IrMo (space group P4/mmm) was studied in DFT-r2SCAN, where its formation energy equals -0.32 eV per atom.
VCu3Te4 (space group P-42m) was studied in r²SCAN+rVV10, where its energy of the cheapest swap of two unlike atoms equals 0.85 eV.
ScCa2O3 (space group I4/mmm) was studied in DFT-r2SCAN, where its volume equals 12.7 Å³ per atom.
Ga2Sc2ZnO7 (space group P-6m2) was studied in DFT-r2SCAN, where its volume equals 11.2 Å³ per atom.